{"compound": "Zr4FeRh", "space_group": "P4/mcc", "method": "r2SCAN", "DOS at EF [per eV per atom]": 0.90}
{"compound": "ordered Zr3In0.25Al0.75", "space_group": "P4/mmm, No. 123", "method": "r2SCAN", "DOS at EF [per eV per atom]": 0.69}
{"compound": "Ba3Ga4", "space_group": "Immm, No. 71", "method": "r2SCAN", "DOS at EF [per eV per atom]": 0.82}
{"compound": "GdCuAl3", "space_group": "I4mm, No. 107", "method": "r2SCAN", "DOS at EF [per eV per atom]": 0.24}
{"compound": "Y5Cu2Zn", "space_group": "I4/mcm", "method": "r2SCAN", "DOS at EF [per eV per atom]": 1.15}
{"compound": "Ni6RhCu", "space_group": "Fmmm, No. 69", "method": "r2SCAN", "DOS at EF [per eV per atom]": 1.07}
{"compound": "V4W3Mo4", "space_group": "C2/m, No. 12", "method": "r2SCAN", "DOS at EF [per eV per atom]": 0.51}
{"compound": "Pd3Cu2Zn4", "space_group": "C2/m", "method": "r2SCAN", "DOS at EF [per eV per atom]": 0.28}